DFT results

Formula, System, Method, Result
exit-channel complex of the gas-phase HfI4 + Al(CH3)3 → Hf(CH3)I3 + Al(CH3)2I ligand exchange, spin multiplicity 1, ωB97X-D3(BJ), r_Al–I (bond formed during the reaction) 2.64 Å; Al–I Mayer BO (bond made in the reaction) 0.60
ligand-exchange intermediate for NbI5(g) + Al(CH3)3(g) → Nb(CH3)I4(g) + Al(CH3)2I(g), "on the singlet surface, new bonds made with the old ones still present", ωB97X-D3(BJ), r_Al–I (bond formed during the reaction) 2.58 Å; Al–I Mayer BO (bond made in the reaction) 0.55
gaseous AlI, -, PBE0-D3(BJ), r(Al-I) between the central atom and the ligand 2.556 Å; IAO partial charge of the central Al atom 0.24 e; Bader partial charge on the Al centre 0.77 e